At the PBEsol level, trigonal InN<sub>2</sub>Sc (#156) shows a bulk modulus of 139 GPa.
At the PBEsol level, YSc2Al3N6 (P3m1) shows a bulk modulus of 217 GPa.
At the PET-OMAD-S (machine-learned potential) level, tetragonal As<sub>4</sub>CdIn<sub>2</sub>Si (#121) shows a bulk modulus of 58 GPa.
According to PET-OMat-S (machine-learned potential), cubic CoMgMnNi (#216) has a bulk modulus of 123 GPa.
At the HSE06 level, cubic CCu<sub>3</sub>In (#221) shows a bulk modulus of 121 GPa.
According to PET-OMAD-S (machine-learned potential), rhombohedral AuBa<sub>2</sub>Cu (#160) has a bulk modulus of 9 GPa.
According to PET-OMAD-S (machine-learned potential), tetragonal CdGa<sub>2</sub>Sc<sub>3</sub> (#123) has a bulk modulus of 77 GPa.
According to PBEsol, rhombohedral HfNa<sub>2</sub>O<sub>6</sub>S (#148) has a bulk modulus of 175 GPa.
At the MACE-MPA-0+D3(BJ) (machine-learned potential) level, monoclinic AlInLu<sub>2</sub>O<sub>6</sub> (#14) shows a bulk modulus of 187 GPa.
According to PET-OMat-S (machine-learned potential), orthorhombic CaSSeSn (#25) has a bulk modulus of 42 GPa.
At the LDA level, cubic MnRhSiTi (#216) shows a bulk modulus of 259 GPa.
At the SevenNet-l3i5 (machine-learned potential) level, rhombohedral Ca<sub>2</sub>Cu<sub>3</sub>Sn (#166) shows a bulk modulus of 62 GPa.